{"formula": "monoclinic InTaO₄", "case": "+1% biaxial strain in the (001) plane", "xc": "optB88-vdW", "calculated smallest direct gap [eV]": 3.818}
{"formula": "CdLa₂SiO₆", "sg": "R3̄, #148", "xc": "SevenNet-l3i5 (machine-learned potential)", "volume [Å³/atom]": 13}
{"formula": "Y₂In₂GaN₅", "sg": "R3̄m, #166", "case": "-2.25% biaxial strain in the (10-10) plane, other dimensions held", "xc": "PBEsol", "calculated smallest direct gap [eV]": 1.673}
{"formula": "SrH₂S₂", "sg": "P3̄m1, #164", "xc": "r2SCAN+D3(BJ)", "volume [Å³/atom]": 22}